Crystal, Symmetry, System, Theory, Work function [eV]
BaCu2Si (barium copper silicide), "P63/mmc, no. 194", (10-13) facet, DFT (r2SCAN), 2.9
intermetallic MgPt2(0001) slab, "P-3m1, no. 164", -, r2SCAN+rVV10, 4.9